| Crystal | Space group | System | Method | Remark | Result |
|---|---|---|---|---|---|
| Co₅Ni₄ | I4/mmm, #139 | Au substitutional on Co (Au(Co)) (next to 8 Co and 4 Ni), 1 of 15 replaced | BEEF-vdW | doubtful | M_tot per cell 29.9 μB |
| PNO | P32 | C substituting for N, 16.7% C | mTASK | - | M_tot per cell 0.995 μB; maximum local spin moment 0.419 μB |